formula & symmetry & functional & volume per atom [Å3/atom] \\
\hline
PtHf2S2Se4 & Cm, No. 8 & r2SCAN+D3(BJ) & 23.2 \\